{"compound": "Sr3Cu2Zn2Bi4", "space_group": "P-3m1", "method": "r²SCAN+rVV10", "density [g/cm³]": 7.36}